Calculated properties

Crystal, Space group, System, Theory, Result
Hg3BeTe4, "P3m1, trigonal", -, HSE06, calculated lowest direct bandgap 0.428 eV
AlGaIn2Sb2P2, "P1, triclinic", -, r2SCAN, "harmonic average of the effective mass of holes over crystal directions 0.152 m_0; largest normal-mode wavenumber at the simulation cell's Brillouin-zone center 410.7 1/cm; energy of mixing ΔE_mix (reference states: In2GaAlP4 and In2GaAlSb4, both in space group I-4) 31.07 meV/atom"
NbSbP2O10, "P4mm, tetragonal", +0.8% (001) biaxial strain, HISS+SOC, calculated VBM–CBM gap 4.17 eV
B3N2P, "P3m1, trigonal", -, RPA@r2SCAN, E_f -0.53 eV/atom